First-principles data

- CsAlPo2 in C2/c: r²SCAN+rVV10 Cs 5p orbital occupancy per atom 6.0, occupied Cs 5p band center relative to the valence band maximum -8.83 eV, Al 3p orbital occupancy per atom 1.8, occupied Al 3p band center relative to the valence band maximum -4.30 eV, Po 6p orbital occupancy per atom 4.6, occupied Po 6p band center relative to the valence band maximum -1.69 eV